First-principles data

Pt$_{4}$Ti$_{2}$HfSb$_{4}$ (I$\bar{4}$2m, No. 121), temperature: 600 K by DFT-r2SCAN → upper cut-off frequency enclosing 50% of the integrated spectral thermal conductivity κ(ω) for 100 nm grains 51 cm⁻¹, upper cut-off frequency enclosing 90% of the integrated spectral thermal conductivity κ(ω) for 100 nm grains 105 cm⁻¹
sarcopside-type Ni$_{3}$P$_{2}$O$_{8}$, temperature: 600 K by r²SCAN+U → upper cut-off frequency enclosing 50% of the integrated spectral thermal conductivity κ(ω) for 100 nm grains 86 cm⁻¹, upper cut-off frequency enclosing 90% of the integrated spectral thermal conductivity κ(ω) for 100 nm grains 189 cm⁻¹
MnNa$_{6}$Te$_{4}$ (P6$_{3}$mc, No. 186), temperature: 300 K by r²SCAN+rVV10 → upper cut-off frequency enclosing 50% of the integrated spectral thermal conductivity κ(ω) for 100 nm grains 25 cm⁻¹, upper cut-off frequency enclosing 90% of the integrated spectral thermal conductivity κ(ω) for 100 nm grains 65 cm⁻¹
CdSnAsP (R3m), at 300 K by r²SCAN+rVV10 → upper cut-off frequency enclosing 50% of the integrated spectral thermal conductivity κ(ω) for 100 nm grains 48 cm⁻¹, upper cut-off frequency enclosing 90% of the integrated spectral thermal conductivity κ(ω) for 100 nm grains 104 cm⁻¹
InAl2CrS6 (C2/c), at 600 K by DFT-r2SCAN → upper cut-off frequency enclosing 50% of the integrated spectral thermal conductivity κ(ω) for 100 nm grains 50 cm⁻¹, upper cut-off frequency enclosing 90% of the integrated spectral thermal conductivity κ(ω) for 100 nm grains 215 cm⁻¹
BeSiSb$_{2}$ (I$\bar{4}$2d, No. 122), temperature: 600 K by r²SCAN+rVV10 → upper cut-off frequency enclosing 50% of the integrated spectral thermal conductivity κ(ω) for 100 nm grains 85 cm⁻¹, upper cut-off frequency enclosing 90% of the integrated spectral thermal conductivity κ(ω) for 100 nm grains 119 cm⁻¹
CaCoFeF6 (P42nm), at 300 K by r²SCAN+U → upper cut-off frequency enclosing 50% of the integrated spectral thermal conductivity κ(ω) for 100 nm grains 77 cm⁻¹, upper cut-off frequency enclosing 90% of the integrated spectral thermal conductivity κ(ω) for 100 nm grains 236 cm⁻¹
InMnBiO$_{6}$ (P$\bar{3}$1c, No. 163), temperature: 300 K by r²SCAN+U → upper cut-off frequency enclosing 50% of the integrated spectral thermal conductivity κ(ω) for 100 nm grains 80 cm⁻¹, upper cut-off frequency enclosing 90% of the integrated spectral thermal conductivity κ(ω) for 100 nm grains 234 cm⁻¹
Mg2TiSiN4 (Pmn21), at 300 K by DFT-r2SCAN → upper cut-off frequency enclosing 50% of the integrated spectral thermal conductivity κ(ω) for 100 nm grains 157 cm⁻¹, upper cut-off frequency enclosing 90% of the integrated spectral thermal conductivity κ(ω) for 100 nm grains 325 cm⁻¹
Ta2O5 (Cm), at 300 K by DFT-r2SCAN → upper cut-off frequency enclosing 50% of the integrated spectral thermal conductivity κ(ω) for 100 nm grains 66 cm⁻¹, upper cut-off frequency enclosing 90% of the integrated spectral thermal conductivity κ(ω) for 100 nm grains 339 cm⁻¹
corundum-type Lu$_{2}$S$_{3}$, temperature: 600 K by DFT-r2SCAN → upper cut-off frequency enclosing 50% of the integrated spectral thermal conductivity κ(ω) for 100 nm grains 50 cm⁻¹, upper cut-off frequency enclosing 90% of the integrated spectral thermal conductivity κ(ω) for 100 nm grains 120 cm⁻¹
CrRhGeO6 (P42nm), at 300 K by r²SCAN+U → upper cut-off frequency enclosing 50% of the integrated spectral thermal conductivity κ(ω) for 100 nm grains 137 cm⁻¹, upper cut-off frequency enclosing 90% of the integrated spectral thermal conductivity κ(ω) for 100 nm grains 264 cm⁻¹